HSE06 hybrid DFT gives HgSi2O4 (P-3m1) a theoretical band gap of 0.31 eV.